(10-10)-oriented GaN functionalized with a single NH2 at every surface Ga site and a single H at every surface N site, reaction N-GaMe2* + NH2 → N-GaMe(CH2)* + NH3 (hydrogen abstraction by a radical; following N-H* + GaMe3 → N-GaMe2* + CH4; the grafted Ga is bonded to one N and one NH2 of the surface), in-plane supercell area of 0.99 nm² by transition-state theory on HSE06-D3(BJ)//r²SCAN+rVV10 (remark: not checked against measurements) => common logarithm of the rate coefficient in s⁻¹ for reaction from the adsorbed state at T = 300 °C 9.0, common logarithm of the rate coefficient in s⁻¹ for reaction from the adsorbed state at T = 400 °C 9.2
hydroxylated (101) surface of α-cristobalite SiO2, 4.9 OH nm⁻², all single silanols, reaction O-Mg(C5H5)* + H2O + H2O → O-Mg(OH)* + CpH + H2O (co-reactant's ligand exchange; following O-H* + MgCp2 → O-Mg(C5H5)* + CpH; the grafted Mg is bonded to one O and one OH of the surface), A = 1.63 nm² per surface cell by transition-state theory on HSE06-D3(BJ)//r²SCAN+rVV10 (remark: r2SCAN+rVV10 missed its lab check on barriers; the products lie above the transition state) => log10 of the rate coefficient in s⁻¹ for crossing the barrier out of the adsorbed state at 100 °C -2.8, log10 of the rate coefficient in s⁻¹ for crossing the barrier out of the adsorbed state at 200 °C 0.4, log10 of the rate coefficient in s⁻¹ for crossing the barrier out of the adsorbed state at 300 °C 2.5, log10 of the rate coefficient in s⁻¹ for crossing the barrier out of the adsorbed state at 400 °C 3.9